Calculated properties

1. Fe5Co in P-62m: HISS (remark: doubtful: the reference from which the result counts may be unsound) mixing energy relative to Co and Fe in the P63/mmc structure 214.9 meV/atom